| Crystal | Space group | Case | Theory | Remark | Result | observed |
|---|---|---|---|---|---|---|
| MoHfN₂ | P-6m2 | (11-20)-oriented surface, 8.9 Å slab | r2SCAN | - | vacuum work function 4.0 eV | - |
| AlGaLa | - | film with its surfaces parallel to the (100) planes, ~13 Å thick, indexed on the ordered crystal's axes, outermost Al replaced by Zn | PBE | - | mean nearest-neighbour distance 2.849 Å; vertical distance between the top and bottom atoms 10.89 Å; distance from a substituted site to the nearest host atom in the film 2.637 Å | - |
| ZnBaPF | P4/nmm | (100)-oriented surface, 6.3 Å slab | r2SCAN | doubtful: it includes the strain energy of another functional's geometry | surface formation energy 0.7 J/m² | - |
| PdTe | - | (11-20) film, about 10 Å thick, with Ni for the outermost Pd | PBE | - | mean nearest-neighbour distance 2.636 Å; vertical distance between the top and bottom atoms 8.307 Å; distance from a substituted site to the nearest host atom in the film 2.525 Å | - |
| GaIn₂AlAsP₃ | Cm | - | PET-OMat-S+D3(BJ) (machine-learned potential) | - | heat of formation -0.3 eV per atom | - |
| CuAl₂ | - | film with its surfaces parallel to the (110) planes, thickness ≈ 8 Å, Sn substituted for the outermost Al | PBE | - | mean nearest-neighbour distance 2.508 Å; vertical distance between the top and bottom atoms 6.717 Å; distance from a substituted site to the nearest host atom in the film 2.559 Å | - |
| indium phosphide | - | film with its surfaces parallel to the (110) planes, ~8 Å thick | PBE | - | calculated electronic band gap 1.2 eV | - |
| Ga₆PAs₅ | Cm | (010)-oriented surface, 18.2 Å slab | LDA | doubtful: it includes the strain energy of another functional's geometry | surface formation energy 0.8 J/m² | - |
| W₂Ge₃ | I4/mmm | neutral Ge-on-W antisite defect (Ge_W), supercell size: 25 atoms | PW91 | - | electronic density of states near the Fermi level (within about 0.4 eV) 0.524 states/eV per atom | - |
| aluminum chloride | C2/m | - | vdW-DF-cx | - | electron effective mass m* 1.09 mₑ | - |
| rhombohedral germanium telluride | - | (11-20)-oriented surface, 8.4 Å slab | HSE06@PBE | - | ionization potential (IP) 5.0 eV | - |
| HfSeTe | - | sheet | HSE06 | - | ionization potential (IP) 4.8 eV | - |
| TiRuO4 | Cmmm | (010) surface, 6.7 Å film | r2SCAN | doubtful: it includes the strain energy of another functional's geometry | surface formation energy 0.6 J/m² | - |
| MoSeTe | P-3m1 | freestanding sheet, thickness of 3 layers | HSE06@PBE | doubtful | electron affinity 4.1 eV | - |
| In₃PAsSb | Imm2 | (010)-oriented surface, 4.4 Å slab | PBE+D3(BJ) | - | ionization potential (IP) 4.8 eV | - |
| LiNaSe | F-43m | (110)-oriented surface, 13.8 Å slab | PBE | doubtful: the cells may differ in a second way, such as a distortion that only some of them made, so their differences needn't come from the stated change | ionization potential (IP) 4.4 eV | - |
| PtSn₂Se₆ | P-3m1 | Sn-site Al (Al_Sn), substituted fraction x = 1/8 | PBE | doubtful | total spin magnetic moment of the cell 0.000 μB; largest local spin magnetic moment μ_spin 0.000 μB | - |
| ZrTiSi4 | P21/m | (010) surface, 7.3 Å film | PBE | - | surface formation energy 1.5 J/m² | - |
| Sn2GeSe6 | P-31m | - | r2SCAN | - | electron effective mass m* 0.28 mₑ | - |
| cubic strontium titanate | Pm-3m | neutral Ti-on-Sr antisite defect (Ti_Sr), pure-element reservoirs, 40-atom supercell | rSCAN | doubtful: it includes the strain energy of another functional's geometry | defect formation enthalpy ΔHf 4.4 eV | - |
| Al₂TaSc | Pmn2₁ | (100)-oriented surface, 7.6 Å slab | BLYP | - | electronic density of states near the Fermi level (within about 0.2 eV) 0.845 states/eV per atom | - |
| wurtzite gallium phosphide | P6₃mc | (10-10)-oriented surface, 13.3 Å slab | PBEsol | - | surface formation energy 0.8 J/m² | GaP (zinc-blende, F-43m): surface energy = 1.9 J/m² ((110) face) |
| CdMg₄O₅ | Immm | (010)-oriented surface, 6.6 Å slab | SevenNet-0 (machine-learned potential) | - | surface formation energy 0.7 J/m² | - |
| Al₃Rh | P4/mmm | (110)-oriented surface, 4.0 Å slab | PBE | - | vacuum work function 4.4 eV | - |